Calculated properties

crystal  symmetry  case  theory  remark  result  experiment
cubic gold (Au)  Fm-3m  -  DFT-PBEsol  -  density of states within about 0.2 eV of the Fermi level 0.283 states/eV per atom; mean Fermi velocity 13.39 10⁵ m/s; shear modulus (Hill average) 24.31 GPa; Young's modulus (Hill average) 69.73 GPa; elastic constant C11 194.6 GPa; elastic constant C12 167.4 GPa  shear modulus 27 GPa (approximate value), Young's modulus 79 GPa (fcc, 293 K, annealed), C11 186 GPa (single crystal, 298 K, adiabatic), C12 157 GPa (fcc, single crystal, 298 K)
PbWS2Se2  P2/m  -  DFT (LDA)  doubtful  density of states within about 0.2 eV of the Fermi level 0.355 states/eV per atom  -
orthorhombic Li4SnSiP4  Amm2  at 12 GPa  DFT-PBEsol  -  density of states within about 0.2 eV of the Fermi level 0.177 states/eV per atom  -
cubic K2PdAgF6  Fm-3m  -  DFT-PBEsol  -  density of states within about 0.2 eV of the Fermi level 0.365 states/eV per atom  -
hexagonal titanium monoarsenide (TiAs)  P63/mmc  -0.5% uniaxial strain along [1-100]  r2SCAN+rVV10  -  density of states within about 0.2 eV of the Fermi level 0.466 states/eV per atom  -
cubic niobium(III) nitride (NbN)  Fm-3m  -  rVV10  -  density of states within about 0.2 eV of the Fermi level 0.484 states/eV per atom; mean Fermi velocity 8.048 10⁵ m/s  -
corundum-type divanadium trioxide  R-3c  +2% uniaxial strain along [1-100]  DFT-r2SCAN  -  density of states within about 0.2 eV of the Fermi level 0.517 states/eV per atom; largest spin moment on one atom 1.332 μB  unstrained V2O3 (R-3c): ordered moment 1.2 μB (for V)
orthorhombic WMoC2  Pmm2  +0.8% uniaxial strain along [010]  DFT-PBEsol  -  density of states within about 0.2 eV of the Fermi level 0.187 states/eV per atom; mean Fermi velocity 4.961 10⁵ m/s; energy relative to the unstrained cell 1.091 meV/atom; uniaxial stress, positive in tension 4.569 GPa  -